We ran SevenNet-0+D3(BJ) (machine-learned potential) on TaMoReSe6 (space group Cm) ([001]–[010] shear strain: +0.75%) and found that its energy relative to the unstrained cell is 0.049 meV/atom and its shear stress is 0.103 GPa. When stannite Cu2ZnGeS4 (space group I-42m) (+1.5% shear strain between [001] and [100]) is calculated with PBEsol+D3(BJ), the energy relative to the unstrained cell is 0.618 meV/atom and the shear stress is 0.740 GPa. When Cs3RbOI2 (space group Immm) (+2% biaxial strain parallel to (001), zero out-of-plane strain) is calculated with r2SCAN meta-GGA, the energy relative to the unstrained cell is 2.834 meV/atom and the mean in-plane stress, positive in tension is 0.514 GPa. When Ni2Au3CuSn6 (space group P-31m) (-0.5% biaxial strain in the (0001) plane) is calculated with MACE-MPA-0 (machine-learned potential), the energy relative to the unstrained cell is 0.465 meV/atom and the mean in-plane stress, positive in tension is -0.723 GPa. We ran r2SCAN meta-GGA on TaNiGa (space group Cmcm) (biaxial ε∥ = -3%, (010) plane) (remark: doubtful) and found that its energy relative to the unstrained cell is 16.74 meV/atom. When Ti3NiS6 (space group R-3) (uniaxial strain ε = +3% along [1-100]) is calculated with PET-OMAD-S (machine-learned potential), the energy relative to the unstrained cell is 5.360 meV/atom and the uniaxial stress, positive in tension is 3.607 GPa. We ran PET-OMat-S (machine-learned potential) on V2MoSn (space group Ama2) (biaxial ε∥ = -1.5%, (010) plane) and found that its energy relative to the unstrained cell is 6.063 meV/atom and its mean in-plane stress, positive in tension is -4.095 GPa. When B20 ruthenium monosilicide (biaxial ε∥ = +0.75%, (111) plane) is calculated with MACE-MPA-0 (machine-learned potential), the energy relative to the unstrained cell is 1.971 meV/atom and the mean in-plane stress, positive in tension is 3.129 GPa. When Co2Pd2Ni3 (space group Cm) ([010]–[100] shear strain: +4.5%) is calculated with MACE-MPA-0 (machine-learned potential), the energy relative to the unstrained cell is 9.281 meV/atom and the shear stress is 5.321 GPa. We ran r2SCAN meta-GGA on HfVMo2N4 (space group P3m1) (biaxial ε∥ = -0.5%, (0001) plane) and found that its energy relative to the unstrained cell is 0.962 meV/atom and its mean in-plane stress, positive in tension is -2.879 GPa. When Ni2AgCu2Al5 (space group C2/m) (biaxial ε∥ = +2.4%, (010) plane) is calculated with r2SCAN meta-GGA (remark: doubtful), the energy relative to the unstrained cell is 11.52 meV/atom. When Sb4Se3 (space group R-3m) (+3% biaxial strain in the (0001) plane) is calculated with rev-vdW-DF2, the energy relative to the unstrained cell is 11.24 meV/atom and the mean in-plane stress, positive in tension is 2.152 GPa. When Co5Al4 (space group I4/mmm) (-3% biaxial strain in the (001) plane) is calculated with DFT (PBEsol), the energy relative to the unstrained cell is 17.32 meV/atom and the mean in-plane stress, positive in tension is -7.588 GPa. When CsHgN3O6 (space group R3) (biaxial ε∥ = -3%, (0001) plane) is calculated with PET-OMat-S (machine-learned potential), the energy relative to the unstrained cell is 3.289 meV/atom and the mean in-plane stress, positive in tension is -1.119 GPa. We ran PET-MAD-S 1.6 (machine-learned potential) on Y3Pd2In3 (space group P-62m) (biaxial ε∥ = -0.8%, (0001) plane) and found that its energy relative to the unstrained cell is 0.904 meV/atom and its mean in-plane stress, positive in tension is -0.766 GPa. When Ta2O5 (tantalum pentoxide) (space group Pmmn) (uniaxial strain ε = -1% along [100]) is calculated with DFT (PBEsol), the energy relative to the unstrained cell is 1.182 meV/atom and the uniaxial stress, positive in tension is -2.588 GPa. We ran DFT-LDA on SbS (space group P-3m1) (biaxial ε∥ = -0.5%, (0001) plane) and found that its energy relative to the unstrained cell is 0.402 meV/atom and its mean in-plane stress, positive in tension is -0.520 GPa. We ran GFN1-xTB (tight binding) on Ga4AlInN6 (space group R3) (biaxial ε∥ = +2%, (11-20) plane) and found that its energy relative to the unstrained cell is 6.039 meV/atom and its mean in-plane stress, positive in tension is 3.510 GPa. When C14H12O8S4 (space group P-1) (+2.4% uniaxial strain along [100]) is calculated with PET-OMat-S+D3(BJ) (machine-learned potential), the energy relative to the unstrained cell is 0.153 meV/atom and the uniaxial stress, positive in tension is 0.205 GPa. We ran PET-OMat-S (machine-learned potential) on wolframite nickel tungstate (uniaxial strain ε = +4.5% along [010]) and found that its energy relative to the unstrained cell is 11.47 meV/atom and its uniaxial stress, positive in tension is 7.217 GPa. We ran SevenNet-l3i5+D3(BJ) (machine-learned potential) on C4H12Br4FeP (space group F-43m) (+2% biaxial strain parallel to (001), zero out-of-plane strain) and found that its energy relative to the unstrained cell is 0.723 meV/atom and its mean in-plane stress, positive in tension is 0.384 GPa. We ran r2SCAN meta-GGA on Cs2K2Zn4Sb3P (space group Cm) (uniaxial strain ε = +1.6% along [001]) and found that its energy relative to the unstrained cell is 1.834 meV/atom and its uniaxial stress, positive in tension is 1.186 GPa. We ran PET-MAD-S 1.6 (machine-learned potential) on Mg2Au2Ga (space group Immm) (biaxial ε∥ = +2%, (010) plane) and found that its energy relative to the unstrained cell is 4.825 meV/atom and its mean in-plane stress, positive in tension is 2.056 GPa. When Ag2HgGeSe4 (space group Pmn21) (biaxial ε∥ = +2%, (001) plane) is calculated with r2SCAN meta-GGA, the energy relative to the unstrained cell is 4.636 meV/atom and the mean in-plane stress, positive in tension is 1.450 GPa.